Computed values

According to HSE06, Sn3PS4F3 (No. 146) has a theoretical maximum gap around the Fermi energy of 2.899 eV and a theoretical electronic gap between occupied and empty levels of 2.899 eV. At the PBEsol level, neutral O_i in rock-salt TaC (No. 225) (32-atom cell, C-rich) (remark: doubtful) shows a formation energy of 2.2 eV.